Simulation summary

At the r2SCAN meta-GGA level, the (11-20) surface of Cu3Al (space group P3m1) (4.0 Å film) shows a near-Fermi-level density of states (DOS, window half-width ≈ 0.2 eV) of 0.461 states/eV per atom.
According to HSE06 hybrid DFT, a Co2B(100) slab (space group I4/mcm, #140) (t_film = 4.9 Å) has a near-Fermi-level density of states (DOS, window half-width ≈ 0.2 eV) of 0.098 states/eV per atom, a spin polarisation near the Fermi level of 82.16 % and a max. atomic spin moment ms of 1.796 μB.
According to rMS-RPBEl, MoRu2 (space group P63/mmc) has a near-Fermi-level density of states (DOS, window half-width ≈ 0.2 eV) of 0.916 states/eV per atom.
According to r2SCAN meta-GGA, a Fe4Pd5(110) slab (space group I4/mmm, #139) (t_film = 11.3 Å) has a near-Fermi-level density of states (DOS, window half-width ≈ 0.2 eV) of 0.644 states/eV per atom, a spin polarisation near the Fermi level of -58.77 % and a max. atomic spin moment ms of 3.448 μB.
At the DFT (PBEsol) level, a Sc3Ru2IrAl3(10-10) slab (space group P-62m, #189) (t_film = 5.9 Å) shows a near-Fermi-level density of states (DOS, window half-width ≈ 0.2 eV) of 0.531 states/eV per atom.
According to HISS, a (10-10) film of PtAg5 (thickness ≈ 13 Å, indexed as {11-20} in the underlying hexagonal cell) has a near-Fermi-level density of states (DOS, window half-width ≈ 0.2 eV) of 0.216 states/eV per atom.
According to optB88-vdW, a Sc4TiN5(110) slab (space group I4/mmm, #139) (t_film = 4.4 Å) has a near-Fermi-level density of states (DOS, window half-width ≈ 0.2 eV) of 0.211 states/eV per atom.
According to vdW-DF-cx, the (110) surface of VW2Ge3Si3 (space group I4mm) (9.1 Å film) has a near-Fermi-level density of states (DOS, window half-width ≈ 0.2 eV) of 0.702 states/eV per atom.
According to optB86b-vdW, LaCuGa (space group P-62m, #189) has a near-Fermi-level density of states (DOS, window half-width ≈ 0.2 eV) of 0.616 states/eV per atom.
According to DFT (PBEsol), a Nb2WMo(110) slab (space group F-43m, #216) (t_film = 6.8 Å) (remark: doubtful) has a near-Fermi-level density of states (DOS, window half-width ≈ 0.2 eV) of 1.040 states/eV per atom.
According to DFT-LDA, the (11-20) surface of BaCu2In (space group R-3m) (9.0 Å film) has a near-Fermi-level density of states (DOS, window half-width ≈ 0.2 eV) of 0.688 states/eV per atom.
At the DFT-LDA level, a CaRu2Ga3(110) slab (space group Cmcm, #63) (t_film = 12.1 Å) shows a near-Fermi-level density of states (DOS, window half-width ≈ 0.2 eV) of 0.583 states/eV per atom.
According to DFT (PBEsol), a SrAg5Se4(100) slab (space group Immm, #71) (t_film = 4.2 Å) has a near-Fermi-level density of states (DOS, window half-width ≈ 0.2 eV) of 0.438 states/eV per atom.
According to DFT (PBEsol), a BaCaPt(100) slab (space group P4/nmm, #129) (t_film = 9.4 Å) has a near-Fermi-level density of states (DOS, window half-width ≈ 0.2 eV) of 0.471 states/eV per atom.
According to r2SCAN meta-GGA, a Co2AlSi2(10-10) slab (space group P-3m1, #164) (t_film = 10.1 Å) has a near-Fermi-level density of states (DOS, window half-width ≈ 0.2 eV) of 0.481 states/eV per atom.
According to DFT (PBEsol), PdAs2O6 (space group P-31m) has a near-Fermi-level density of states (DOS, window half-width ≈ 0.2 eV) of 0.439 states/eV per atom.
At the DFT-LDA level, Ni3Ge4 (space group C2/m, #12) shows a near-Fermi-level density of states (DOS, window half-width ≈ 0.2 eV) of 0.407 states/eV per atom.
At the r2SCAN+SOC level, an YbPb3(111) slab (space group Pm-3m, #221) (t_film = 5.6 Å) (remark: doubtful) shows a near-Fermi-level density of states (DOS, window half-width ≈ 0.2 eV) of 2.808 states/eV per atom.
According to r2SCAN+SOC, an AuAg4In(100) slab (space group Cmmm, #65) (t_film = 4.1 Å) (remark: doubtful) has a near-Fermi-level density of states (DOS, window half-width ≈ 0.2 eV) of 0.414 states/eV per atom.
According to HSE06 hybrid DFT, the (100) surface of SrCuCrAs2 (space group I-4m2) (6.0 Å film) has a near-Fermi-level density of states (DOS, window half-width ≈ 0.2 eV) of 0.259 states/eV per atom, a spin polarisation near the Fermi level of 81.96 % and a max. atomic spin moment ms of 3.499 μB.
According to HSE06 hybrid DFT, a Ba2Pd6SiAs(11-20) slab (space group R-3m, #166) (t_film = 10.0 Å) has a near-Fermi-level density of states (DOS, window half-width ≈ 0.2 eV) of 0.216 states/eV per atom.
At the DFT (PBEsol) level, a Cr2ZnC(11-20) slab (space group R-3m, #166) (t_film = 8.4 Å) shows a near-Fermi-level density of states (DOS, window half-width ≈ 0.2 eV) of 0.882 states/eV per atom, a spin polarisation near the Fermi level of 21.56 % and a max. atomic spin moment ms of 2.309 μB.
According to HSE06 hybrid DFT, a (100) film of CaAu2GaAl (approximately 8 Å thick, with Zn on the outermost Al sites) has a near-Fermi-level density of states (DOS, window half-width ≈ 0.2 eV) of 0.440 states/eV per atom.
According to DFT-LDA, an Ir3B2(010) slab (space group Fdd2, #43) (t_film = 12.0 Å) has a near-Fermi-level density of states (DOS, window half-width ≈ 0.2 eV) of 0.637 states/eV per atom.